Computed values

compound & symmetry & system & theory & remark & result \\
\hline
monoclinic O$_2$Zr & P2$_1$/c, #14 & complex of Nb incorporated on the Zr sublattice and Ga incorporated on the Zr sublattice (NbZr–GaZr), charge +1, spin 1/2, about C1 symmetry, nucleus: Nb with 7 O at 1.93 to 2.31 Å, part of the defect, 4.1 Å from the atom with the most spin & HSE06 & transition-metal guests' couplings missed their lab check; a lower, rearranged state exists & A$_{iso}$(⁹³Nb) 0.82 MHz; anisotropic hyperfine constant b of ⁹³Nb (A∥ = a + 2b) 0.34 MHz \\
RhSi & Pnma, #62 & phosphorus trapped by the silicon vacancy & PBEsol on rescaled r2SCAN geometries & not checked against measurements; the lowest interstitial has a host atom off its site, which may take a high barrier to reach; in the undisturbed crystal it would dissolve less, bind to vacancies more strongly and perhaps move faster & log10 of the vacancy concentration per host atom required to trap 50% of the P at 100 °C -77.0; log10 of the vacancy concentration per host atom required to trap 50% of the P at 400 °C -42.6; log10 of the vacancy concentration per host atom required to trap 50% of the P at 800 °C -26.6 \\